Computed values

clean nickel (111) surface, ordered monolayer of the phosphonic acid C8H19O3P (R-PO(OH)2 → RPO3* + H2, R = octyl), 4.81 × 10¹⁴ molecules/cm², 1 per cell | optB88-vdW on rev-vdW-DF2 geometries (remark: not checked against measurements; noisy by about 0.05 eV) | WF of the uncoated surface: 5.39 eV
bare Pd(111), ordered monolayer of the thiol C8H18S (R-SH → RS* + ½ H2, R = octyl), 4.36 molecules per nm², 2 per cell | optB88-vdW on rev-vdW-DF2 geometries (remark: not checked against measurements; r2SCAN+rVV10's magnetism here may be an artefact; noisy by about 0.05 eV) | WF of the uncoated surface: 5.57 eV
clean ruthenium (10-10) surface, ordered monolayer of the phosphonic acid C8H19O3P (R-PO(OH)2 → RPO3H* + ½ H2, R = octyl), 4.36 × 10¹⁴ molecules/cm², 1 per cell | optB88-vdW on rev-vdW-DF2 geometries (remark: not checked against measurements; noisy by about 0.05 eV) | WF of the uncoated surface: 5.05 eV
clean silver (111) surface, ordered monolayer of the alkyne C8H6 (R-C≡CH → RCC* + ½ H2, R = phenyl), 3.97 × 10¹⁴ molecules/cm², 2 per cell | optB88-vdW on rev-vdW-DF2 geometries (remark: not checked against measurements; noisy by about 0.05 eV) | WF of the uncoated surface: 4.81 eV
clean copper (110) surface, ordered monolayer of the carboxylic acid C7H6O2 (R-COOH → RCOO* + ½ H2, R = phenyl), 4.46 × 10¹⁴ molecules/cm², 2 per cell | optB88-vdW on rev-vdW-DF2 geometries (remark: not checked against measurements; noisy by about 0.05 eV) | WF of the uncoated surface: 4.76 eV
unfunctionalized RuAl(110), ordered monolayer of the phosphonic acid C6H7O3P (R-PO(OH)2 → RPO3* + H2, R = phenyl), 3.99 × 10¹⁴ molecules/cm², 2 per cell | optB88-vdW on rev-vdW-DF2 geometries (remark: not checked against measurements; r2SCAN+rVV10's magnetism here may be an artefact; noisy by about 0.05 eV) | WF of the uncoated surface: 4.92 eV
clean aluminum (111) surface, ordered monolayer of the carboxylic acid C13H26O2 (R-COOH → RCOO* + ½ H2, R = dodecyl), 3.63 × 10¹⁴ molecules/cm², 1 per cell | r2SCAN+rVV10 on rev-vdW-DF2 geometries (remark: not checked against measurements) | WF of the uncoated surface: 4.17 eV
clean iridium (111) surface, ordered monolayer of the carboxylic acid C13H26O2 (R-COOH → RCOO* + ½ H2, R = dodecyl), 4.49 × 10¹⁴ molecules/cm², 2 per cell | rev-vdW-DF2 (remark: not checked against measurements) | WF of the uncoated surface: 5.78 eV
unfunctionalized RuO2(110), ordered monolayer of the sulfonic acid C8H18O3S (R-SO3H → RSO3* + H*, R = octyl, H* on a surface anion), 2.55 × 10¹⁴ molecules/cm², 1 per cell | optB88-vdW on rev-vdW-DF2 geometries (remark: not checked against measurements; r2SCAN+rVV10's magnetism here may be an artefact; noisy by about 0.05 eV) | WF of the uncoated surface: 5.75 eV
clean titanium (0001) surface, ordered monolayer of the amine C4H11N (R-NH2 → RNH2*, R = butyl), 3.85 × 10¹⁴ molecules/cm², 2 per cell | BEEF-vdW on rev-vdW-DF2 geometries (remark: not checked against measurements; r2SCAN+rVV10's magnetism here may be an artefact) | WF of the uncoated surface: 4.53 eV
bare Pt(111), ordered monolayer of the alkyne C20H38 (R-C≡CH → RCC* + ½ H2, R = octadecyl), 5 molecules per nm², 1 per cell | optB88-vdW on rev-vdW-DF2 geometries (remark: not checked against measurements; noisy by about 0.05 eV) | WF of the uncoated surface: 5.99 eV
clean tantalum (110) surface, ordered monolayer of the alcohol C8H18O (R-OH → RO* + ½ H2, R = octyl), 5.21 × 10¹⁴ molecules/cm², 2 per cell | optB88-vdW on rev-vdW-DF2 geometries (remark: not checked against measurements; noisy by about 0.05 eV) | WF of the uncoated surface: 4.99 eV
clean gold (111) surface, ordered monolayer of the carboxylic acid C12H25NO2 (R-COOH → RCOO* + ½ H2, R = 11-aminoundecyl), 3.92 × 10¹⁴ molecules/cm², 2 per cell | optB88-vdW on rev-vdW-DF2 geometries (remark: not checked against measurements; noisy by about 0.05 eV; without the herringbone reconstruction) | WF of the uncoated surface: 5.50 eV
adsorbate-free W2N(001) (tetragonal, β-Mo2N prototype), ordered monolayer of the amine C18H39N (R-NH2 → RNH2*, R = octadecyl), 3.64 × 10¹⁴ molecules/cm², 2 per cell | optB88-vdW on rev-vdW-DF2 geometries (remark: not checked against measurements; noisy by about 0.05 eV) | WF of the uncoated surface: 4.24 eV
unfunctionalized TiN(100), ordered monolayer of the phosphonic acid C6H6F9O3P (R-PO(OH)2 → RPO3H* + ½ H2, R = 1H,1H,2H,2H-perfluorohexyl), 2.8 × 10¹⁴ molecules/cm², 1 per cell | optB88-vdW on rev-vdW-DF2 geometries (remark: not checked against measurements; noisy by about 0.05 eV) | WF of the uncoated surface: 3.19 eV
bare WC(0001), ending in W, ordered monolayer of the amine C18H39N (R-NH2 → RNH2*, R = octadecyl), 5.47 molecules per nm², 2 per cell | optB88-vdW on rev-vdW-DF2 geometries (remark: not checked against measurements; noisy by about 0.05 eV) | WF of the uncoated surface: 5.08 eV